Calculated properties

orthorhombic Ca2ZrO4 [Pbam]
functional: HSE06 hybrid DFT
enthalpy of formation: -3.31 eV atom⁻¹

V3NiIr2 [C2/m]
functional: SG4
remark: doubtful: it includes the strain energy of another functional's geometry
alloy formation enthalpy from the P4/mmm parent compounds VIr and VNi: -28.70 meV per atom

monoclinic Ag2AuGaF6(010) [C2/m], 8.5 Å film
functional: HSE06 hybrid DFT
surface energy per unit area: 0.20 J/m2

La2Ir3Ga [R-3m], Pd substituting for Ir, 1 in 12
functional: PET-OMat-S (machine-learned potential)
energy of substitution: -0.24 eV